Computed values

When the magnesium–scandium complex (Mg_Al–Sc_Al) in AlN (aluminum nitride) (charge 0, spin 1/2, about Cs symmetry, nucleus: Al with 4 N at 1.87 to 1.91 Å, 1.91 Å from the atom with the most spin, mean of 2 alike) is calculated with HSE06, the quadrupole coupling eQVzz/h of ²⁷Al is 5.64 MHz, the field-gradient asymmetry η is 0.43, the net spin on the atom (in its Voronoi cell) is -0.003 electrons, the net s spin on the atom (in its PAW sphere) is -0.003 electrons, the net p spin on the atom (in its PAW sphere) is -0.004 electrons and the net d spin on the atom (in its PAW sphere) is 0.004 electrons.
When the zinc–vacancy complex (Zn_Al–Va_Al) in alpha-Al2O3 (charge -2, spin 1, about C1 symmetry, nucleus: Al with 6 O at 1.83 to 1.99 Å, 1.92 Å from the atom with the most spin) is calculated with DD-PBE0 on HSE06 geometries, the quadrupole coupling eQVzz/h of ²⁷Al is 3.21 MHz and the net spin on the atom (in its Voronoi cell) is -0.007 electrons.